Crystal & Symmetry & Method & V/N [Å3/atom] \\
\hline
LuMoGe & Pnma, No. 62 & r2SCAN & 18.7 \\
CoInIrS4 & P2/c & r²SCAN+rVV10 & 20.1 \\
LaHfO2(AsO4) & P-1 & r²SCAN+rVV10 & 13.3 \\
Pd$_{3}$Si & I$\bar{4}$, No. 82 & r2SCAN & 14.3 \\
W$_{4}$B & Imm2, No. 44 & r2SCAN & 13.8 \\
Rh$_{2}$Si$_{3}$Bi & P2$_{1}$/m, No. 11 & r2SCAN & 18.0 \\
FeCrTe$_{5}$ & P2$_{1}$/c, No. 14 & r²SCAN+rVV10 & 26.3 \\
CrAgGe$_{2}$ & P1, No. 1 & r2SCAN & 18.7 \\